DFT results

Calculations on Sr2ScAgF8 (I4/mmm) with r²SCAN (remark: doubtful) yield a harmonic average of the effective mass of holes over crystal directions of 6.497 mₑ.
Calculations on Cd5HgTe6 (P3m1) with r²SCAN+D4 yield a harmonic average of the effective mass of holes over crystal directions of 0.188 mₑ.
With r²SCAN+D3(BJ)-ATM, we obtain for K2MgSiS4 (I-42m) a harmonic average of the effective mass of holes over crystal directions of 1.379 mₑ and a frequency of the highest optical mode at Γ in the computed cell of 515.8 cm-1.
With WC, we obtain for Ba5Bi2O2 (P4/mmm) (remark: doubtful: the gap is so narrow that the bands may be inverted) a harmonic average of the effective mass of holes over crystal directions of 0.149 mₑ.
With rVV10, we obtain for KVOBr3Cl (P1) (remark: doubtful) a harmonic average of the effective mass of holes over crystal directions of 2.098 mₑ.
Calculations on Cd2Al2Se5 (P-3m1) with SCAN yield a harmonic average of the effective mass of holes over crystal directions of 0.713 mₑ.
With PBEsol, we obtain for K3F2Br (Immm) (remark: doubtful) a harmonic average of the effective mass of holes over crystal directions of 1.418 mₑ.
Calculations on CaMgTl2Br6 (R-3) with LDA yield a harmonic average of the effective mass of holes over crystal directions of 3.755 mₑ.
With LDA, we obtain for SrSnSe2 (R-3m) a harmonic average of the effective mass of holes over crystal directions of 0.271 mₑ, a modulus of rigidity (Hill average) of 29.25 GPa, a polycrystalline Young's modulus (Hill) of 74.35 GPa, an elastic modulus C11 of 88.52 GPa and an elastic modulus C12 of 27.26 GPa.
With optB88-vdW, we obtain for NaK2I3 (P-3m1) a harmonic average of the effective mass of holes over crystal directions of 0.986 mₑ.
Calculations on Al2TeSe (P-6m2) with r²SCAN+D3(BJ) yield a harmonic average of the effective mass of holes over crystal directions of 0.433 mₑ.
With optB88-vdW, we obtain for AlBNAs (Amm2) (remark: doubtful) a harmonic average of the effective mass of holes over crystal directions of 0.362 mₑ.
With r²SCAN+SOC, we obtain for MgCd2ZnSSe3 (Pm) a harmonic average of the effective mass of holes over crystal directions of 0.337 mₑ.
With AM05+U, we obtain for Na2ZnSnTe4 (I-4) a harmonic average of the effective mass of holes over crystal directions of 0.430 mₑ.
Calculations on RbMgAgTe2 (I-4m2) with HSE06 (remark: doubtful) yield a harmonic average of the effective mass of holes over crystal directions of 0.874 mₑ.
Calculations on CsMgAuSe2 (Cmme) with TASK (remark: doubtful) yield a harmonic average of the effective mass of holes over crystal directions of 0.631 mₑ.
With WC, we obtain for BaSrW2O8 (I-4m2) (remark: doubtful) a harmonic average of the effective mass of holes over crystal directions of 2.422 mₑ.
With HSE06+D3(BJ), we obtain for BaSrTeBr2 (P2/m) a harmonic average of the effective mass of holes over crystal directions of 0.770 mₑ, a modulus of rigidity (Hill average) of 10.07 GPa, a polycrystalline Young's modulus (Hill) of 26.09 GPa, a frequency of the highest optical mode at Γ in the computed cell of 153.3 cm-1, a mixing energy relative to Sr2TeBr2 and Ba2TeBr2 in the R-3m structure of 2.965 meV/atom and an isotropic Poisson ratio (VRH) of 0.295.
With vdW-DF-C09, we obtain for InAl2Ga4P4Sb3 (Cm) (remark: doubtful: the gap is so narrow that the bands may be inverted) a harmonic average of the effective mass of holes over crystal directions of 0.267 mₑ.
With HSE12s, we obtain for Ge5SSe2Te2 (Cm) (remark: doubtful) a harmonic average of the effective mass of holes over crystal directions of 0.323 mₑ.
With r²SCAN, we obtain for BeHg2S3 (Imm2) a harmonic average of the effective mass of holes over crystal directions of 0.302 mₑ.
Calculations on InAl3Sb2P2 (P3m1) with MS2 yield a harmonic average of the effective mass of holes over crystal directions of 0.280 mₑ.
With LDA, we obtain for BGaAl3As5 (Imm2) a harmonic average of the effective mass of holes over crystal directions of 0.208 mₑ.
With r²SCAN, we obtain for MgZnTl2F6 (Fm-3m) (remark: doubtful) a harmonic average of the effective mass of holes over crystal directions of 1.724 mₑ.
Calculations on Ba3Cd3SbAs2H3 (R3) with PBEsol yield a harmonic average of the effective mass of holes over crystal directions of 1.319 mₑ, a modulus of rigidity (Hill average) of 28.43 GPa, a polycrystalline Young's modulus (Hill) of 70.04 GPa, an elastic modulus C11 of 105.7 GPa and an elastic modulus C12 of 35.60 GPa.
With EV93, we obtain for NaAgNb6O16 (C2) (remark: doubtful) a harmonic average of the effective mass of holes over crystal directions of 3.586 mₑ.
With r²SCAN, we obtain for ordered AlP0.2Sb0.8 (Imm2) a harmonic average of the effective mass of holes over crystal directions of 0.301 mₑ.
Calculations on Al6PAs5 (C222) with r²SCAN yield a harmonic average of the effective mass of holes over crystal directions of 0.282 mₑ.
Calculations on ScWN3 (Ama2) with PBEsol yield a harmonic average of the effective mass of holes over crystal directions of 0.710 mₑ, a modulus of rigidity (Hill average) of 65.14 GPa, a polycrystalline Young's modulus (Hill) of 169.4 GPa, an isotropic Poisson ratio (VRH) of 0.300 and a v_L (polycrystal) of 5.750 km/s.
Calculations on Li2SnGeSe4 (Cm) with mBJ (remark: doubtful) yield a harmonic average of the effective mass of holes over crystal directions of 0.660 mₑ.
With PBEsol, we obtain for LuScNb2O8 (Cm) (remark: doubtful) a harmonic average of the effective mass of holes over crystal directions of 5.493 mₑ.
With AM05+U, we obtain for LuBiV2O8 (I-4) (remark: doubtful) a harmonic average of the effective mass of holes over crystal directions of 1.549 mₑ.